{"compound": "Mg2O4Si", "space_group": "Pbam, orthorhombic", "method": "MACE-MPA-0 (machine-learned potential)", "energy of formation [eV/atom]": -2.80, "lab value": "Mg2O4Si (forsterite, Pnma): formation enthalpy = -2173 kJ/mol (298.15 K)"}
{"compound": "CdGeO6SnZn", "space_group": "R3, rhombohedral", "method": "PBE", "energy of formation [eV/atom]": -1.46}
{"compound": "MnNbBr6", "space_group": "P-31m", "method": "LDA", "remark": "doubtful: it includes the strain energy of another functional's geometry", "energy of formation [eV/atom]": -1.07}
{"compound": "AsP3TlY3Zn", "space_group": "R3m, rhombohedral", "method": "PET-OMat-S (machine-learned potential)", "energy of formation [eV/atom]": -0.81}
{"compound": "NbS2Se2W", "space_group": "Pm, monoclinic", "method": "PBEsol", "remark": "doubtful: it includes the strain energy of another functional's geometry", "energy of formation [eV/atom]": -0.88}
{"compound": "hafnium aluminum niobium carbide Hf4AlNbC6", "space_group": "C2, monoclinic", "method": "MACE-MPA-0 (machine-learned potential)", "energy of formation [eV/atom]": -0.66}
{"compound": "alpha-BLiO2", "method": "SevenNet-l3i5 (machine-learned potential)", "energy of formation [eV/atom]": -2.39, "lab value": "formation enthalpy = -1032.2 kJ/mol (298.15 K)"}
{"compound": "ordered AlP0.6As0.4", "space_group": "R3m, rhombohedral", "method": "PET-OMAD-S+D3(BJ) (machine-learned potential)", "energy of formation [eV/atom]": -0.44}
{"compound": "Ba3Sr2CdO6", "space_group": "Pmmm", "method": "PBE+D3", "remark": "doubtful: it includes the strain energy of another functional's geometry", "energy of formation [eV/atom]": -2.31}
{"compound": "ordered Hf0.8Zr0.2N", "space_group": "Immm, orthorhombic", "method": "r²SCAN", "energy of formation [eV/atom]": -1.99}
{"compound": "TaNbAsP", "space_group": "Pc", "method": "SevenNet-l3i5 (machine-learned potential)", "energy of formation [eV/atom]": -0.79}
{"compound": "ordered SnSe0.5Te0.5", "space_group": "P2_1/m, monoclinic", "method": "optB86b-vdW", "remark": "doubtful: it includes the strain energy of another functional's geometry", "energy of formation [eV/atom]": -0.38}